Task: estimate the LDA result for HfFe2 [Fd-3m].
Answer: N(E) within ~0.2 eV of EF 1.298 states/eV per atom, spin polarization ratio near the Fermi energy -8.72 % and largest local spin magnetic moment μ_spin 1.419 μ_B

Q: What does PBE give for a sheet of SnZrTiS6?
A: The average nearest-neighbor distance ⟨dNN⟩ is 2.487 Å, the thickness t measured between outermost atomic centres is 2.898 Å, the unit-cell parameter a is 6.262 Å and the mean bond length between the Sn site and its 6 nearest neighbours is 2.587 Å.